Calculated properties

amorphous InGaZnO4, O atom (neighbours Zn at 1.97 Å (which has 5 O), In at 2.17 Å (4 O), In at 2.17 Å (5 O), In at 2.21 Å (5 O); 3.07 Å from the defect) at an O vacancy (charge +1; the missing O was bonded to 2 In, 1 Ga and 1 Zn; nearest metals In at 2.1 Å, In at 2.2 Å, Ga at 2.4 Å, Zn at 2.5 Å and In at 3.2 Å) by HSE06 on r2SCAN geometries (remark: not checked against measurements; a learned potential made the glass; this form is never the stable one in HSE06) -> ¹⁷O isotropic hyperfine coupling constant -82.0 MHz, smallest-magnitude principal component of the oxygen-17 hyperfine interaction -68.0 MHz, oxygen-17 principal hyperfine parameter A of intermediate magnitude -68.0 MHz, oxygen-17 principal hyperfine parameter A of largest magnitude -110 MHz